Task: estimate the DFT-PBEsol result for Ca5Sm2Rh (space group C2/m) (wavelength: 633, thickness: 10).
Answer: average C_abs/V of a small sphere in water (λ = 400–700 nm) 35.6 μm² per μm³, average C_abs/V of a small sphere in water (λ = 700–1350 nm) 7.3 μm² per μm³ and mean interband contribution to Im ε between 800 and 2500 nm 27.6

Q: What does r2SCAN+rVV10 give for SnBi₆Sb₂Se (space group Imm2, No. 44)?
A: The average C_abs/V of a small sphere in water (λ = 400–700 nm) is 8.7 μm² per μm³.

Task: estimate the DFT-r2SCAN result for V₃RhN (vanadium rhodium nitride) (space group Pm3̄m, No. 221).
Answer: average C_abs/V of a small sphere in water (λ = 400–700 nm) 10.7 μm² per μm³

Q: What does DFT-r2SCAN give for Ba6NiIn2 (space group P21/c) (wavelength: 633, thickness: 10)?
A: The average C_abs/V of a small sphere in water (λ = 400–700 nm) is 32.0 μm² per μm³, the average C_abs/V of a small sphere in water (λ = 700–1350 nm) is 7.6 μm² per μm³ and the mean interband contribution to Im ε between 800 and 2500 nm is 23.9.

Q: What does DFT-r2SCAN give for CuSeF (space group P1̄, No. 2) (wavelength: 633, thickness: 10)?
A: The average C_abs/V of a small sphere in water (λ = 400–700 nm) is 26.2 μm² per μm³, the average C_abs/V of a small sphere in water (λ = 700–1350 nm) is 16.0 μm² per μm³ and the mean interband contribution to Im ε between 800 and 2500 nm is 15.2.

Task: estimate the DFT-PBEsol result for Sc₄Si₇ (scandium silicide) (space group P6̄m2, No. 187) (wavelength: 633, thickness: 10).
Answer: average C_abs/V of a small sphere in water (λ = 400–700 nm) 12.7 μm² per μm³, average C_abs/V of a small sphere in water (λ = 700–1350 nm) 3.9 μm² per μm³ and mean interband contribution to Im ε between 800 and 2500 nm 50.0